Simulation summary

| Compound | Symmetry | Method | Lowest optical phonon frequency at Γ (imaginary shown as negative) [cm-1] |
|---|---|---|---|
| Sr8Ir4CoCu3 | R3m | SevenNet-0 (machine-learned potential) | 48.52 |
| SnGaZnAs3 | Imm2 | PET-OMAD-S (machine-learned potential) | 48.32 |